| formula | symmetry | theory | elastic shear modulus [GPa] | Young's modulus [GPa] | Poisson ratio (ν) | theoretical density [g/cm3] | incompressibility K [GPa] | universal anisotropy index A^U |
|---|---|---|---|---|---|---|---|---|
| C$_{12}$H$_{8}$Cu$_{2}$N$_{4}$S$_{3}$ | #13 | r²SCAN+rVV10 | 6.2 | 16.5 | 0.32 | 2.03 | 15.0 | 1.7 |
| K4BeP2 | R-3m | r²SCAN+rVV10 | 8.9 | 23.3 | 0.31 | 1.71 | 20.0 | 2.1 |